Calculated properties

When an N atom (in C6H18N3Si; bonded to 2 C and Si, and to Si of the surface; N-C 1.49 to 1.50 Å, N-Si 2.02 Å, N-surface Si 1.81 Å) of reacted SiH(NMe2)3 (split into C6H18N3Si (on N and Si) and H (on N)) on bare β-Si3N4(0001) (coverage 0.67 per nm²) is calculated with HSE06 ΔSCF on r2SCAN+rVV10 geometries (remark: its lab check passed, but had no case like this; the surface is metastable, as it has a lower form; other products may be lower), the core-level N 1s binding energy (from the vacuum level of the adsorbate-free surface, calibrated to one measured line) is 405.64 eV and the core-level N 1s binding-energy shift (relative to the substrate's own line) is 2.99 eV.

When an N atom (in C4H13N2Si; bonded to 2 C and Si) of reacted SiH(NMe2)3 (split into C4H13N2Si (on Hf and O) and C2H6N (on Hf)) on pristine (001) facet of m-HfO$_{2}$ (θ = 0.95 nm⁻²) is calculated with PBEsol ΔSCF on r2SCAN+rVV10 geometries (remark: its lab check passed, but had no case like this; the surface is metastable, as it has a lower form; other products may be lower), the core-level N 1s binding energy (from the vacuum level of the adsorbate-free surface, calibrated to one measured line) is 404.20 eV.